Simulation summary

compound	symmetry	system	experiment	theory	bulk elastic modulus [GPa]
TmGaAl	P-62m, #189	ISPIN = 1	-	r²SCAN	84
AlSb	F-43m	-	bulk modulus 57.3 GPa (4-coordinated)	r²SCAN	56
MnIr2	Cmcm, #63	-	-	r²SCAN	252
perovskite sodium magnesium hydride	-	-	-	r²SCAN	41
Sc4In2O9	P-3, #147	-	-	r²SCAN	179
FeCo3	Pm-3m, #221	-	-	r²SCAN	202
FeTa2S6	P-31m, #162	-	-	r²SCAN+U	73
CaZr2Ir2	I4/mmm, #139	-	-	r²SCAN	125